Simulation summary

compound	symmetry	system	functional	result
GdVO4	I41/amd	-	DFT (r2SCAN)	rigidity modulus 49 GPa; elastic modulus 130 GPa
Mn2Pd5Sn	Pbam	(201) face	DFT (r2SCAN)	surface energy γ 1.35 J/m²
SrAg2GeS4	Ama2	(111) surface	DFT (r2SCAN)	surface energy γ 0.50 J/m²
Ba2LuBiO6	R-3	-	DFT (r2SCAN)	mean atomic volume 15.5 Å³/atom
C4N4S3	P21/m	-	r²SCAN+rVV10	heat of formation 0.29 eV per atom
LuAsP4	P21/m	-	r²SCAN+rVV10	rigidity modulus 50 GPa; elastic modulus 123 GPa
Ag3BiTe3	R-3	-	r²SCAN+rVV10	density ρ 7.80 g/cm^3; formation energy ΔE_cp relative to the most competing phases 35 meV/atom; crystal binding energy relative to isolated atoms 2.91 eV per atom
Tb4Rh7Sb6	Im-3m	(111) face	DFT (r2SCAN)	surface energy γ 1.11 J/m²